Simulation summary

With r²SCAN+rVV10, we obtain for K substituting for Ba (10-fold site) in BaIrO3 (C2/c) (1 in 6) a N(E) within ~0.4 eV of E<sub>F</sub> of 0.609 states/eV per atom. With r²SCAN+D3(BJ)-ATM, we obtain for N<sub>O</sub> (site 4 of 7) in orthorhombic Mg<sub>4</sub>Zn<sub>3</sub>O<sub>7</sub> (Imm2) (doped with 14.3% nitrogen) (remark: doubtful: the moment doesn't fit the electron count, so bands are partly filled on this k-mesh) a net spin magnetisation per cell of 0.852 μB and a maximum spin magnetic moment on a single atom of 0.557 μB. Calculations on Pt4AuCu (P4/mmm) with EAM (force field) yield an isotropic shear modulus μ (Hill approximation) of 47.95 GPa, a Young's modulus (Voigt–Reuss–Hill average) of 133.8 GPa, a second-order elastic constant C<sub>11</sub> of 336.1 GPa, a second-order elastic constant C<sub>12</sub> of 177.6 GPa, a second-order elastic constant C<sub>13</sub> of 191.6 GPa and a second-order elastic constant C<sub>33</sub> of 205.9 GPa. Calculations on tetragonal Sc<sub>6</sub>Pd<sub>2</sub>GaSn<sub>3</sub> (I4mm) with r2SCAN yield an enthalpy of formation of -0.70 eV atom⁻¹.